First-principles data

Within BEEF-vdW, BaTiMnBi2O [Pmmm] (remark: doubtful) is found to have an average DOS within approximately ±0.2 eV of the Fermi level of 0.461 states/eV per atom, a spin polarisation in the vicinity of the Fermi level of 12.38 % and a maximum site-projected spin moment of 3.567 μB. MgHfIrIn [F-43m] was studied in DFT-r2SCAN, where its average DOS within approximately ±0.2 eV of the Fermi level equals 0.398 states/eV per atom and its average vF equals 4.000 10⁵ m/s. Within r²SCAN+D3(BJ)-ATM, HfVInN [P-3m1] (on the lattice of HfTiInN) is found to have an average DOS within approximately ±0.2 eV of the Fermi level of 0.476 states/eV per atom. YZnNiPb2 [I-4m2] was studied in DFT (LDA), where its average DOS within approximately ±0.2 eV of the Fermi level equals 0.311 states/eV per atom. Within optB88-vdW, CoCuAl2 [Fm-3m] is found to have an average DOS within approximately ±0.2 eV of the Fermi level of 0.534 states/eV per atom and an average vF of 5.445 10⁵ m/s. Ti3AuN [Pm-3m] (+3% biaxial strain in the (001) plane, other dimensions held) was studied in MS1, where its average DOS within approximately ±0.2 eV of the Fermi level equals 0.579 states/eV per atom, its spin polarisation in the vicinity of the Fermi level equals 42.34 %, its maximum site-projected spin moment equals 0.412 μB, its E(ε) − E(0) equals 26.43 meV/atom and its half-trace of the in-plane stress tensor (compression negative) equals 10.24 GPa. cubic lutetium dihydride was studied in HISS, where its average DOS within approximately ±0.2 eV of the Fermi level equals 0.155 states/eV per atom and its average vF equals 9.012 10⁵ m/s. Within DFT-r2SCAN, MoZn [P2_1/m] is found to have an average DOS within approximately ±0.2 eV of the Fermi level of 0.410 states/eV per atom, an average vF of 4.430 10⁵ m/s, an isotropically averaged Drude plasma energy of 4.284 eV and an orientation-averaged ρλ product of 14.86 10⁻¹⁶ Ω m². Within DFT-PBEsol, Ag6Zn [C2/m] is found to have an average DOS within approximately ±0.2 eV of the Fermi level of 0.275 states/eV per atom. Within DFT-HSE06, SnGe2Pb2 [Imm2] is found to have an average DOS within approximately ±0.2 eV of the Fermi level of 0.138 states/eV per atom. V2Ru [P4/mmm] was studied in GAM, where its average DOS within approximately ±0.2 eV of the Fermi level equals 0.940 states/eV per atom, its isotropic shear modulus μ (Hill approximation) equals 110.0 GPa, its E_VRH equals 282.9 GPa, its elastic stiffness coefficient c11 equals 366.1 GPa, its elastic stiffness coefficient c12 equals 154.8 GPa and its elastic stiffness coefficient c13 equals 140.6 GPa. Within rMS-RPBEl, NbTa2 [Fd-3m] (on the lattice of ZrTa2) is found to have an average DOS within approximately ±0.2 eV of the Fermi level of 1.416 states/eV per atom.